Computed values

r²SCAN gives the Co-Au-In compound CoAu5In4 (#8) a bulk modulus B of 101 GPa.
SevenNet-0 (machine-learned potential) predicts that Ca3Mg2NbO6 (calcium magnesium niobium oxide) (#5) has a bulk modulus B of 119 GPa.